Computed values

r2SCAN with HSE06 band edges predicts that the P self-interstitial (P<sub>i</sub>) in Ca<sub>4</sub>GeP<sub>4</sub> in P4<sub>2</sub>/nmc (in the growth that favours it most) has a formation energy in the +3 charge state with the Fermi level at the valence band maximum of 1.40 eV, a formation energy in the +2 charge state with the Fermi level at the valence band maximum of 1.52 eV, a formation energy in the +1 charge state with the Fermi level at the valence band maximum of 1.30 eV and a formation energy in the 0 charge state with the Fermi level at the valence band maximum of 2.08 eV.
r2SCAN with HSE06 band edges predicts that Cl on O's site in BaSi2O5 in Pnma (site 8d at 0.09 0.04 0.76, in the growth that favours it most) has a formation energy in the +1 charge state with the Fermi level at the valence band maximum of -2.12 eV, a formation energy in the 0 charge state with the Fermi level at the valence band maximum of 3.30 eV and a formation energy in the -1 charge state with the Fermi level at the valence band maximum of 7.61 eV.